DFT results

Formula  Space group  System  Theory  Remark  Formation energy [eV]
CdHgSTe  P3m1  neutral Hg vacancy, 36-atom cell, from the pure elements  TPSS  doubtful: it includes the strain energy of another functional's geometry  1.69
TiNbSiGe  Cm  neutral Ti vacancy, 32-atom cell, from the pure elements  r2SCAN+SOC  doubtful: it includes the strain energy of another functional's geometry  2.18